Computed values

LuLaO2 (R-3m, #166), (11-20)-oriented surface, 5.1-Å-thick slab; SG4; DOS near E_F (about ±0.2 eV) 0.606 states/eV per atom
Y3PdAl3Si2 (P-62m, #189), (10-10)-oriented surface, 17.8-Å-thick slab; LDA; DOS near E_F (about ±0.2 eV) 0.384 states/eV per atom
Mn3Ir (Pm-3m, #221), (111)-oriented surface, 8.2-Å-thick slab; HISS (remark: doubtful: the run may have ended in a false, metastable or unconverged electronic or spin state); DOS near E_F (about ±0.2 eV) 0.316 states/eV per atom; spin polarization P close to the Fermi level 2.75 %; largest atomic spin magnetic moment 4.006 μB
YNbSi (I4/mmm, #139); optPBE-vdW; DOS near E_F (about ±0.2 eV) 1.135 states/eV per atom
Hf2CuGe, slab cut parallel to the (010) plane, ~8 Å thick, indexed on the ordered crystal's axes, outermost Cu replaced by Zn; PBEsol; DOS near E_F (about ±0.2 eV) 0.855 states/eV per atom
VAl12 (Im-3, #204), (001)-oriented surface, 7.5-Å-thick slab; HSE06 (remark: doubtful); DOS near E_F (about ±0.2 eV) 0.295 states/eV per atom
Ni2AuSn4 (R-3m, #166); BEEF-vdW; DOS near E_F (about ±0.2 eV) 0.389 states/eV per atom
TiSnTaS6 (Cm, #8), 2D slab, 2-layer slab; LDA; DOS near E_F (about ±0.2 eV) 0.304 states/eV per atom
VIr2Al8 (Immm, #71), (001)-oriented surface, 16.6-Å-thick slab; HSE06; DOS near E_F (about ±0.2 eV) 0.277 states/eV per atom
InAlS2 (C2/m); PBEsol; DOS near E_F (about ±0.2 eV) 0.060 states/eV per atom; Hill shear modulus 17.77 GPa; VRH Young's modulus 44.00 GPa; ν (Hill average) 0.238; v_L (polycrystal) 3.861 km s⁻¹; polycrystalline shear wave velocity 2.264 km s⁻¹
Ca3Al2Si2 (Immm, #71), (100)-oriented surface, 10.2-Å-thick slab; HSE12; DOS near E_F (about ±0.2 eV) 0.501 states/eV per atom
V2WSi6 (C222, #21), (001)-oriented surface, 12.7-Å-thick slab; r2SCAN; DOS near E_F (about ±0.2 eV) 0.480 states/eV per atom; spin polarization P close to the Fermi level -12.84 %; largest atomic spin magnetic moment 1.375 μB
BaPdAs (P-6m2); PBEsol; DOS near E_F (about ±0.2 eV) 0.664 states/eV per atom; avg. Fermi velocity v_F 4.257 10⁵ m/s
TaNi2Al5 (I4/mmm, #139); SG4; DOS near E_F (about ±0.2 eV) 0.288 states/eV per atom
La2Pd6Zn (P-3m1, #164), (10-10)-oriented surface, 9.9-Å-thick slab; r2SCAN+SOC; DOS near E_F (about ±0.2 eV) 0.342 states/eV per atom
TaNb6 (I4/mmm, #139), (100)-oriented surface, 4.9-Å-thick slab; HSE06; DOS near E_F (about ±0.2 eV) 0.720 states/eV per atom
ScPd2AgGa2 (P-3m1), (10-10) surface, 7.6 Å film; HISS; DOS near E_F (about ±0.2 eV) 0.457 states/eV per atom
Al5Se8, slab cut parallel to the (001) plane, thickness t ≈ 10 Å; LDA; DOS near E_F (about ±0.2 eV) 0.356 states/eV per atom
VCr (Imma), (110) surface, 7.0 Å film; r2SCAN; DOS near E_F (about ±0.2 eV) 0.936 states/eV per atom
Co3Pd3Ni (R3m), (11-20) surface, 5.2 Å film; PBEsol; DOS near E_F (about ±0.2 eV) 1.296 states/eV per atom; spin polarization P close to the Fermi level -74.77 %; largest atomic spin magnetic moment 2.007 μB
TiBi2 (I4/mcm), (101) surface, 8.9 Å film; PBEsol; DOS near E_F (about ±0.2 eV) 0.784 states/eV per atom
Fe3Pt2Ni (C2/m, #12), (100)-oriented surface, 19.2-Å-thick slab; PBEsol; DOS near E_F (about ±0.2 eV) 0.764 states/eV per atom; spin polarization P close to the Fermi level -52.37 %; largest atomic spin magnetic moment 2.889 μB
SrRuSi2 (P21/m, #11), (100)-oriented surface, 9.0-Å-thick slab; r2SCAN+rVV10; DOS near E_F (about ±0.2 eV) 0.385 states/eV per atom
Ag5Cu (Cm, #8), (010)-oriented surface, 5.6-Å-thick slab; PBEsol (remark: doubtful); DOS near E_F (about ±0.2 eV) 0.364 states/eV per atom